Calculated properties

- interstitial C near the interface of amorphous HfO2 on amorphous InGaZn4O7, 1.1 Å into the amorphous InGaZn4O7 from interface 2, bonded to 3 O at charge +4, bonded to 1 In + 2 O at charge 0: HSE (remark: one site in one model; the defect moves or rebonds away from this site) integrated spin density in charge state +1 1 Bohr magnetons, shortest bond length of the C atom, to O, charge state +1 1.182 Å, Q(C) from IAO analysis, charge state +1 -0.07 e, highest Hirshfeld atomic spin density, on C, q = +1 0.38 Bohr magnetons
- Si-N bond breaking by aqueous NH4⁺/HF2⁻ etchant in the Si nitride model cluster Si(OH)3-NHSi(OH)3, 3 additional explicit water molecules, 1 M preassociated etchant, associative pathway: ωB97M-V/SMD//B3LYP-D4 (remark: this method missed its lab check) G(reactant complex) − G(separated reactants) at 25 °C 5.5 kJ mol⁻¹, ΔG_TS1 relative to the sum of the isolated reactants (Si–F bond making, T = 25 °C) 48.7 kJ mol⁻¹, ΔG of the first intermediate (adduct) vs. separated reactants at 25 °C 21.5 kJ mol⁻¹, Gibbs free energy change from the isolated reactants to the second transition state (hydrogen transfer) at 25 °C 41.2 kJ mol⁻¹, free energy of intermediate 2 (an adduct) with respect to the isolated reactants at 25 °C -8.2 kJ mol⁻¹, free energy at 25 °C of the third activated complex (cleavage of the Si-N bond) with the separated reactants taken as zero -3.9 kJ mol⁻¹